Calculated properties

Q: What does TASK give for near-interface Mg_In in an a-HfO2/a-In2O3 stack (3.0 Å into the amorphous In2O3 from interface 1) (remark: one site in one model; a metastable level in HSE06; the glass itself may hold the carrier; includes a wider rearrangement of the stack; the same calculation in HSE06 missed its lab check)?
A: The Fermi level above the amorphous In2O3 VBM at which charge states +1 and 0 have equal formation energy is 1.10 eV.